First-principles data

formula  symmetry  case  theory  result
(100)-oriented MgSrBaAs2 surface  Cmc21  6.8 Å thin film  PET-OMAD-S (machine-learned potential)  surface energy 0.84 J/m2
U2N3  P-3m1  -  rVV10  mean density of states in a window of roughly ±0.4 eV centred on EF 1.202 states/eV per atom; electron spin polarization in an energy window around EF 77.93 %; maximum atom-resolved spin moment 1.182 Bohr magnetons